r²SCAN predicts that tetragonal VWMo2 (space group P4/mmm) has a DOS(EF) of 0.45 per eV per atom.
r²SCAN gives orthorhombic TiPS (space group Immm) a DOS(EF) of 0.13 per eV per atom.
r²SCAN predicts that TaVCr (space group Imma) has a DOS(EF) of 0.44 per eV per atom.
r²SCAN predicts that V5Cr6Mn (space group Cmmm) has a DOS(EF) of 0.69 per eV per atom.